Calculated properties

Calculations on the (302) surface of Y2Zr3Si4 in P41212 with r2SCAN+rVV10 yield a specific surface energy of 1.97 J/m2.
Calculations on the (100) surface of tetragonal Sr8As5Te in I-4 with r2SCAN+rVV10 yield a specific surface energy of 0.68 J/m2.
Calculations on the (101) surface of tetragonal ordered Mg0.2Cd0.8S in I-4m2 with r2SCAN+rVV10 yield a specific surface energy of 0.71 J/m2.
With DFT-r2SCAN, we obtain for the (100) surface of monoclinic Cr3Ni7 in C2/m a specific surface energy of 2.40 J/m2.
With DFT-r2SCAN, we obtain for the (01-15) surface of rhombohedral Y2Au2Zn15 in R-3m a specific surface energy of 1.20 J/m2.
Calculations on the (001) surface of orthorhombic Mn3Pd5 in Cmmm with DFT-r2SCAN yield a specific surface energy of 1.69 J/m2.
With r2SCAN+rVV10, we obtain for the (71-1) surface of Zr5N2 in C2/c a specific surface energy of 2.29 J/m2.
With DFT-r2SCAN, we obtain for the (10-17) surface of rhombohedral Y2SiTe in R-3m a specific surface energy of 0.83 J/m2.
Calculations on the (210) surface of tetragonal CaMg4Au2 in P42/mnm with DFT-r2SCAN yield a specific surface energy of 0.89 J/m2.
Calculations on the (110) surface of cubic Os2NbGa in Fm-3m with DFT-r2SCAN yield a specific surface energy of 2.60 J/m2.
Calculations on the (0001) surface of rhombohedral In6WO12 in R-3 with DFT-PBEsol yield a specific surface energy of 0.68 J/m2.
With DFT-PBEsol, we obtain for the (10-10) surface of CaCd4Te5 in P3m1 a specific surface energy of 0.25 J/m2.
Calculations on the (001) surface of monoclinic Ge5Te6 in C2/m with DFT-r2SCAN yield a specific surface energy of 0.10 J/m2.
Calculations on the (10-11) surface of WFe2 Laves phase with DFT-r2SCAN yield a specific surface energy of 2.90 J/m2.
Calculations on the (211) surface of orthorhombic NbNiAl in Amm2 with DFT-r2SCAN yield a specific surface energy of 2.44 J/m2.
Calculations on the (001) surface of ScMg2 in Cmcm with DFT-r2SCAN yield a specific surface energy of 0.93 J/m2.
With DFT-r2SCAN, we obtain for the (100) surface of Hf4C2O in C2/m a specific surface energy of 1.84 J/m2.
Calculations on the (121) surface of orthorhombic Ti5NbIr6 in Immm with DFT-r2SCAN yield a specific surface energy of 2.59 J/m2.
Calculations on the (110) surface of orthorhombic Zr3O3N2 in Cmcm with r2SCAN+rVV10 yield a specific surface energy of 1.26 J/m2.
Calculations on the (211) surface of FeB-type YCu in Pnma with DFT-r2SCAN yield a specific surface energy of 1.27 J/m2.
With DFT-r2SCAN, we obtain for the (305) surface of orthorhombic GdAl4 in Imma a specific surface energy of 1.30 J/m2.
With DFT-r2SCAN, we obtain for the (112) surface of Ag2TeO4 in C2/c (remark: perhaps lowered by a distortion) a specific surface energy of 0.66 J/m2.
With r2SCAN+rVV10, we obtain for the (11-1) surface of monoclinic MgGa2Te2Se2 in C2 a specific surface energy of 0.53 J/m2.
Calculations on the (001) surface of orthorhombic KPtSb2 in Cmcm with r2SCAN+rVV10 yield a specific surface energy of 0.57 J/m2.
With DFT-r2SCAN, we obtain for the (20-21) surface of hexagonal La2RhGe3 in P6/mmm a specific surface energy of 0.95 J/m2.
With DFT-r2SCAN, we obtain for the (110) surface of LuB12 in Fm-3m a specific surface energy of 2.67 J/m2.
With DFT-r2SCAN, we obtain for the (101) surface of orthorhombic DyCoSi2 in Cmcm (no spin) a specific surface energy of 1.70 J/m2.
With DFT-r2SCAN, we obtain for the (11-21) surface of ScCuSi in P-62m a specific surface energy of 1.61 J/m2.
With r2SCAN+rVV10, we obtain for the (20-1) surface of Cu2In2SeS3 in C2 a specific surface energy of 0.65 J/m2.
With DFT-r2SCAN, we obtain for the (11-1) surface of triclinic Mg8Hg3RuS12 in P1 a specific surface energy of 0.53 J/m2.
With r2SCAN+rVV10, we obtain for the (310) surface of Ho2MgTe4 in Fd-3m a specific surface energy of 0.63 J/m2.
Calculations on the (100) surface of cubic Ti3SnC in Pm-3m with DFT-r2SCAN yield a specific surface energy of 1.61 J/m2.